Computed values

Calculations on InP1−xSbx (x = 0.125)/Hg0.0625Cd0.9375S0.5Te0.5 (substrate: GaSb(110)) with HSE06 + SOC yield a VBO (first layer relative to the second layer) of 0.333 eV, a theoretical energy gap of the first layer of 0.589 eV and a theoretical energy gap of the second layer of 1.240 eV.

Calculations on β-Al0.5In0.25Ga1.25O3/β-AlxIn1−xGaO3 (x = 0.5) (substrate: β-Al0.5In0.25Ga1.25O3(−201)) with a dielectric-dependent hybrid + SOC (remark: this method failed a lab check: barrier for holes) yield a VBO (first layer relative to the second layer) of -0.219 eV.

With HSE06 + SOC, we obtain for Ge/In0.0625Ga0.9375As0.9375P0.0625 (substrate: GaAs(110)) a VBO (first layer relative to the second layer) of 0.573 eV, a theoretical energy gap of the first layer of 0.711 eV and a theoretical energy gap of the second layer of 1.253 eV.

Calculations on KTaO3/LaAlxGa1−xO3 (x = 0.5) (substrate: SrTiO3(001)) with a dielectric-dependent hybrid + SOC yield a VBO (first layer relative to the second layer) of -0.202 eV, a theoretical energy gap of the first layer of 3.854 eV and a theoretical energy gap of the second layer of 5.631 eV.

Calculations on AlxGa1−xN (x = 0.9375)/AlxGa1−xN (x = 0.375) (substrate: GaN(0001)) with HSE06 + SOC (remark: this method failed a lab check: barrier for holes) yield a VBO (first layer relative to the second layer) of -0.241 eV.

Calculations on K0.5Ag0.5Nb0.5Sb0.5O3/PbZrO3 (substrate: NdScO3(001)) with a dielectric-dependent hybrid + SOC yield a VBO (first layer relative to the second layer) of -0.871 eV, a theoretical energy gap of the first layer of 4.033 eV and a theoretical energy gap of the second layer of 3.316 eV.

Calculations on LaAlxIn1−xO3 (x = 0.75)/Sr0.5Ca0.5Hf0.5Ti0.5O3 (substrate: GdScO3(001)) with a dielectric-dependent hybrid + SOC yield a VBO (first layer relative to the second layer) of 0.252 eV, a theoretical energy gap of the first layer of 6.245 eV and a theoretical energy gap of the second layer of 4.823 eV.

Calculations on KNbO3/Ca0.5Pb0.5Zr0.75Ti0.25O3 (substrate: Ca0.5Pb0.5Zr0.75Ti0.25O3(001)) with a dielectric-dependent hybrid + SOC yield a VBO (first layer relative to the second layer) of -0.905 eV, a theoretical energy gap of the first layer of 2.840 eV and a theoretical energy gap of the second layer of 3.231 eV.

Calculations on AlxGa1−xN (x = 0.9375)/InxGa1−xN (x = 0.0625) (substrate: GaN(0001)) with HSE06 + SOC (remark: this method failed a lab check: barrier for holes) yield a VBO (first layer relative to the second layer) of -0.553 eV.

Calculations on β-Al1.25In0.5Ga0.25O3/β-(AlxGa1−x)2O3 (x = 0.25) (substrate: β-Al0.5Ga1.5O3(001)) with a dielectric-dependent hybrid + SOC (remark: this method failed a lab check: barrier for holes) yield a VBO (first layer relative to the second layer) of -0.016 eV.

With HSE06 + SOC, we obtain for Ge/In0.125Al0.375Ga0.5As (substrate: Ge(110)) a VBO (first layer relative to the second layer) of 0.736 eV, a theoretical energy gap of the first layer of 0.716 eV and a theoretical energy gap of the second layer of 1.701 eV.

With HSE06 + SOC, we obtain for InxGa1−xAs (x = 0.4375)/CdS (substrate: InP(110)) a VBO (first layer relative to the second layer) of 1.413 eV, a theoretical energy gap of the first layer of 0.601 eV and a theoretical energy gap of the second layer of 2.087 eV.